Simulation summary

SrIn₂P₂ (P6₃/mmc), phosphorus monovacancy | r2SCAN+rVV10 with HSE06 band edges | (0/+) donor level above the valence band 0.19 eV | (0/+) donor level below the conduction band 0.83 eV | (-/0) acceptor level above the valence band 0.42 eV | (-/0) acceptor level below the conduction band 0.60 eV | (2-/-) double acceptor level above the valence band 0.87 eV | (2-/-) double acceptor level below the conduction band 0.15 eV
α-quartz SiO₂ (P3₂21), hafnium incorporated on the silicon sublattice neighboring boron incorporated on the silicon sublattice | PBE0 (remark: the host may rearrange around B_Si–Hf_Si(+1)) | binding energy E_b for B(Si)• + Hf(Si)× ⇌ (B(Si)–Hf(Si))• (positive if bound) 0.53 eV